Sr₃PtI₄ (space group P6₃/m) was studied in HSE06, where its calculated direct band gap equals 0.29 eV.
Tl₃HgBr₅ (space group I4/mcm) was studied in HSE06, where its calculated direct band gap equals 2.55 eV.
Cu3NbTe3S (space group R3m) was studied in HSE06, where its calculated direct band gap equals 2.15 eV.
Within HSE06, K₃ZrBBr₁₀ (space group R3c) is found to have a calculated direct band gap of 4.15 eV.
Within HSE06, KLi₄BaSb₃ (space group P4/mmm) is found to have a calculated direct band gap of 0.70 eV.
Pb₃SiO₅ (space group R3) was studied in HSE06, where its calculated direct band gap equals 3.01 eV.
MgPoO3 (space group P63) was studied in HSE06, where its calculated direct band gap equals 4.97 eV.
Ca3SeS2 (space group P-3m1) was studied in HSE06, where its calculated direct band gap equals 3.93 eV.
Sr2NiH4 (space group C2/m) was studied in r2SCAN, where its calculated direct band gap equals 1.29 eV.
Within r2SCAN+U, NaMnB₂O₅ (space group P1) is found to have a calculated direct band gap of 2.20 eV.
Dion–Jacobson perovskite RbSr₂Nb₃O₁₀ was studied in HSE06, where its calculated direct band gap equals 3.44 eV, its mass per unit volume equals 4.94 g/cm3 and its energy relative to competing phases equals -2 meV/atom.
Within PBE, Rb₂KCrF₆ (space group Fm3̄m) is found to have a calculated direct band gap of 2.47 eV.
GdLuO₃ (space group Cm) was studied in HSE06, where its calculated direct band gap equals 5.40 eV.
Within HSE06, Rb2SnH6 (space group Fm-3m) is found to have a calculated direct band gap of 2.80 eV.
Within r2SCAN, NiV₂O₆ (space group P3̄) is found to have a calculated direct band gap of 1.93 eV.
Within r2SCANh, antifluorite Rb2Se (space group Fm-3m) is found to have a calculated direct band gap of 3.03 eV, a mass per unit volume of 3.19 g/cm3 and an energy relative to competing phases of -181 meV/atom. In the lab, it shows a density of 3.22 g/cm³ (cubic, 298 K).